Simulation summary

| Compound | Space group | Method | Result |
|---|---|---|---|
| CaMg₂Pt₂ | I4/mmm | GGA-PBEsol | lowest zone-center optical phonon frequency (negative if imaginary) 82.09 cm⁻¹; phonon contribution to the basal-plane electrical resistivity at 300 K 14.32 micro-ohm cm; phonon contribution to the c-axis resistivity at 300 K 4.618 micro-ohm cm; e-ph coupling constant 0.229; electronic MFP λ_e (T = 300 K) 17.20 nm |
| CaZr2Co2 | I4/mmm | HISS | lowest zone-center optical phonon frequency (negative if imaginary) 120.0 cm⁻¹ |